DFT results

a freestanding ZrO2 membrane with (010) faces and 6 cation layers, derived from the monoclinic P21/c polymorph (oxygen replaced with nitrogen on both faces, 1 × (3 out, 2 in) per face per 27 Å² cell) was studied in PBEsol on r²SCAN+rVV10 geometries (remark: not checked against measurements), where its surface formation energy (mean of both faces, relative to the crystal and free NH3 and H2O at 0 K) equals 4.61 J/m^2, its relative energy ΔE with the bulk m-phase (P21/c) and isolated NH3 and H2O at 0 K as reference states equals 1283.7 meV per cation, its reaction energy per 3 O replaced by 2 N in the bare film, consuming NH3 and releasing H2O (negative if favorable) equals 5.476 eV and its absolute vacuum-level difference between the two surfaces equals 0.00 eV.
a vacuum-separated Hf0.5Zr0.5O2 (001) slab containing 6 cation planes and constructed from the tetragonal structure (space group P42/nmc) (Miller indices referred to a 3.6 × 3.6 × 5.2 Å cell, alternating Hf and Zr planes, 2 O replaced by NH per 26 Å² cell on each surface) was studied in one-shot HSE06 on r²SCAN+rVV10 orbitals and geometries (remark: not checked against measurements; it may have no barrier to the lower form; only metastable), where its surface formation energy (mean of both faces, relative to the crystal and free NH3 and H2O at 0 K) equals 2.68 J/m^2, its relative energy ΔE with the bulk m-phase (P21/c) and isolated NH3 and H2O at 0 K as reference states equals 839.4 meV per cation and its energy of reaction of the bare film with NH3 to release H2O, per O replaced by NH (exothermic if negative) equals 1.104 eV.
a free-standing (-111) film of 5 cation layers cut from monoclinic (P21/c) HfO2 (in-plane lattice relaxed, with areas as cut, bare) was studied in one-shot HSE06 on r²SCAN+rVV10 orbitals and geometries (remark: not checked against measurements), where its surface formation energy (mean of both faces) equals 1.10 J/m^2 and its energy with respect to the bulk monoclinic (P21/c) phase equals 300.4 meV per cation.